First-principles data

| Crystal | Space group | Case | Theory | Remark | Defect formation enthalpy ΔH_f [eV] |
|---|---|---|---|---|---|
| hexagonal InZr4C2S | P-6m2, #187 | neutral point defect C_i, 32-atom cell, from the pure elements | r2SCAN+SOC | - | 2.44 |
| triclinic AlIn5P3As3 | P1, #1 | neutral point defect P_i, 24-atom cell, from the pure elements | DFT-HSE06 | doubtful: it includes the strain energy of another functional's geometry | 2.58 |
| rhombohedral ordered Sn0.375Ge0.375Si0.25 | R3m, #160 | neutral point defect V_Si (site 2 of 2), 32-atom cell, from the pure elements | DFT-HSE06 | doubtful: it includes the strain energy of another functional's geometry | 1.40 |
| monoclinic Al2Pt2Mo7Nb5 | Pm, #6 | neutral point defect Mo_Al (next to 7 Mo and 5 Nb), 32-atom cell, from the pure elements | r2SCAN+SOC | doubtful: it includes the strain energy of another functional's geometry | 1.00 |
| orthorhombic Ti2ScLiO6 | Pmc21, #26 | neutral point defect V_O (next to 1 Li and 2 Ti), 40-atom cell, from the pure elements | DFT-HSE06 | - | 5.95 |
| monoclinic Pt6ScY5 | C2/m, #12 | neutral point defect V_Pt (next to 6 Pt, 1 Sc and 7 Y), 24-atom cell, from the pure elements | DFT-r2SCAN | - | 2.14 |
| Mg2FeTaO6 | R3 | neutral O vacancy (site 1 of 2), 40-atom cell, from the pure elements | r2SCAN+rVV10 | not the ground state | 5.77 |
| Au9AgIn2 | P4/mmm | neutral Ag-on-Au antisite (site 3 of 4), 24-atom cell, from the pure elements | MACE-MPA-0 (machine-learned potential) | - | -0.05 |
| monoclinic ordered CdSe0.625Te0.375 | Pm, #6 | neutral point defect V_Cd (site 4 of 8), 32-atom cell, from the pure elements | optB88-vdW | doubtful: it includes the strain energy of another functional's geometry | 2.49 |
| monoclinic Mo3TiS5Se3 | Cm, #8 | neutral point defect Se_S (site 2 of 5), 24-atom cell, from the pure elements | PET-OMat-S (machine-learned potential) | doubtful: it includes the strain energy of another functional's geometry | 0.35 |
| hexagonal Bi3Ca5O12 | P-62m, #189 | neutral point defect Bi_i, 40-atom cell, from the pure elements | DFT-r2SCAN | - | -0.08 |
| rhombohedral ordered W0.875Mo0.125 | R-3m, #166 | neutral point defect V_Mo, 32-atom cell, Mo-rich | DFT-PBEsol | doubtful | 3.25 |
| In7AlSb8 | Amm2 | neutral Al-on-In antisite (site 2 of 4), 32-atom cell, from the pure elements | DFT-r2SCAN | - | -0.05 |
| Mo2Ru3Co3 | Amm2 | neutral Mo-on-Co antisite (site 2 of 2), 32-atom cell, from the pure elements | DFT-PBEsol | - | 0.80 |
| Sr3MgAg8 | Cm | neutral Sr interstitial, 36-atom cell, from the pure elements | OFR2 | doubtful: it includes the strain energy of another functional's geometry | 0.72 |
| monoclinic ordered Sn0.5Ge0.5Te | Pm, #6 | neutral point defect Ge_Sn (site 2 of 2), 32-atom cell, from the pure elements | PET-OMAD-S (machine-learned potential) | - | 0.36 |
| rhombohedral BiSnAg | R-3m, #166 | neutral point defect Ag_i, 24-atom cell, from the pure elements | DFT-r2SCAN | - | 0.37 |
| TiHfTaSe6 | P3m1 | neutral Se vacancy (site 4 of 6), 36-atom cell, from the pure elements | DFT-r2SCAN | doubtful: it includes the strain energy of another functional's geometry | 2.38 |
| tetragonal In2CuPt9 | P4/mmm, #123 | neutral point defect V_Pt (site 4 of 4), 24-atom cell, from the pure elements | DFT (LDA) | doubtful: it includes the strain energy of another functional's geometry | 1.42 |
| monoclinic SnPb4S4Se | C2/m, #12 | neutral point defect V_Pb (next to 6 S), 30-atom cell, from the pure elements | DFT-HSE06 | doubtful: it includes the strain energy of another functional's geometry | 1.93 |
| cubic RhV15 | Pm-3m, #221 | neutral point defect Rh_V (site 2 of 4), 32-atom cell, Rh-rich | SevenNet-l3i5 (machine-learned potential) | - | -1.20 |
| Ag2CuAl | P2/m | neutral C interstitial, 32-atom cell, from the pure elements | DFT (LDA) | doubtful: it includes the strain energy of another functional's geometry | 2.28 |
| tetragonal Ir4TaCa2Si3 | P-4m2, #115 | neutral point defect V_Si (4-fold site), 30-atom cell, from the pure elements | DFT-r2SCAN | - | 2.78 |
| orthorhombic Ni10ScLa | Pmmm, #47 | neutral point defect C_i, 24-atom cell, from the pure elements | WC | doubtful: it includes the strain energy of another functional's geometry | 0.96 |